low-density non-crystalline InGaZnO$_{4}$ (mass density 5.53 g/cm³), O atom (bonded to 1 In, 1 Ga and 2 Zn; 3.80 Å from the defect) at interstitial H (charge -1; as H on metal; nearest metals Zn at 1.7 Å, Ga at 1.8 Å, Zn at 2.2 Å, Ga at 2.9 Å and Ga at 3.1 Å) by LAK on r²SCAN geometries (remark: such values missed their lab check; a learned potential made the glass; usually not the lowest form at this charge) -> quadrupole coupling C_Q of ¹⁷O 3.31 MHz